With DFT (PBE), we obtain for a two-dimensional (2D) nanosheet of iron bromide (FeBr₂) (parallel-stacked bilayer, Br on top of Br) a N(E) within ~0.2 eV of E_F of 0.861 states/eV per atom, a spin polarization near the Fermi level of -100 % and a maximum local spin moment of 3.384 Bohr magnetons.
Calculations on a two-dimensional (2D) nanosheet of ZrSeTe (bilayer, parallel stacking, Se over Te) with DFT-LDA yield a N(E) within ~0.2 eV of E_F of 0.261 states/eV per atom.
With r²SCAN+D3(BJ), we obtain for a sheet of TaS2 a N(E) within ~0.2 eV of E_F of 0.520 states/eV per atom.
Calculations on a two-dimensional (2D) nanosheet of indium telluride (In₂Te₃) with PBE+D3(BJ) yield a N(E) within ~0.2 eV of E_F of 0.387 states/eV per atom.
Calculations on a two-dimensional (2D) nanosheet of HfSeTe (double layer, interlayer rotation 180°, Te at the Hf top site) with PBE+D3(BJ) yield a N(E) within ~0.2 eV of E_F of 0.222 states/eV per atom and a bilayer E_bind per unit area of 0.394 J m-2.
With DFT-LDA, we obtain for a sheet of VS2 (two layers, turned 180°, S over a hollow) a N(E) within ~0.2 eV of E_F of 0.948 states/eV per atom, a spin polarization near the Fermi level of -3.29 % and a maximum local spin moment of 0.090 Bohr magnetons.
Calculations on a two-dimensional (2D) nanosheet of HfSTe (bilayer, parallel stacking, Te over S) with DFT (PBEsol) yield a N(E) within ~0.2 eV of E_F of 0.232 states/eV per atom.
Calculations on a sheet of NbS2 (two layers, parallel, S over Nb) with r2SCAN meta-GGA yield a N(E) within ~0.2 eV of E_F of 0.623 states/eV per atom.